First-principles data

Pb2CeWS6 (P4/mmm) by r²SCAN (remark: doubtful) -> magnetic moment 0.03 μB per atom
ordered Ba₀.₇₅Sr₀.₂₅Te (Pm3̄m), +1% uniaxial deformation along [110] by HSE06@PBE -> computed smallest direct gap 2.162 eV
As1 Cl1 Ga1 Li1 (I2₁2₁2₁) by PBE -> formation energy -0.75 eV per atom
FeCoGa2 (Pmc21) by PBE -> density 8.115 g/cm³, mean distance to the nearest neighbour 2.506 Å, lattice constant a 4.119 Å, lattice constant b 5.096 Å, mean distance from the Ga site to its 2 nearest neighbours 2.522 Å